{"formula": "Ir4Fe", "sg": "R-3m", "xc": "PET-OMat-S (machine-learned potential)", "mean atomic volume [Å³ per atom]": 14.1}
{"formula": "NiAl7", "sg": "C2/m", "xc": "EAM (force field)", "softest optical mode frequency at q = 0 (negative if unstable) [cm⁻¹]": 116.9}